First-principles data

| Crystal | Space group | System | Theory | Result |
|---|---|---|---|---|
| CsTiSe2 | C2/c | -3% biaxial strain in the (100) plane, other dimensions held | WC | magnetic moment 0.25 μB/atom |
| monoclinic HfZr2Pt4As4 | Pm | - | r2SCAN meta-GGA | reflectance at 589 nm 48.68 %; refractive index at 589 nm 4.025; extinction coefficient at 589 nm 2.474; refractive index at 193 nm 2.085; extinction coefficient at 193 nm 1.983 |
| trigonal Zr6N | P-31m | under uniaxial strain of +1% in the [11-20] direction | OFR2 | density of states within about 0.2 eV of the Fermi level 0.859 states/eV per atom |
| hexagonal LaB4C4 | P-6m2 | - | N12 | volume 12.6 Å³/atom |
| orthorhombic C6H6O7 | P212121 | under 0.5 GPa | GW (G0W0@r²SCAN) | calculated band gap 8.03 eV |
| monoclinic Ru7Si2O12 | C2/c | - | HSE06 hybrid DFT | density of states within about 0.4 eV of the Fermi level 0.128 states/eV per atom |
| tetragonal FePtAl2 | P4/mmm | - | SevenNet-0 (machine-learned potential) | shear modulus (Hill average) 51.47 GPa; Young's modulus (Hill average) 141.5 GPa; elastic constant C11 216.3 GPa; elastic constant C12 167.3 GPa; elastic constant C13 174.5 GPa; elastic constant C33 230.1 GPa |
| triclinic C6F8O4 | P-1 | under uniaxial strain of +1.5% in the [100] direction | HSE06+D3 | longest distance from O to its first shell of neighbours 1.382 Å |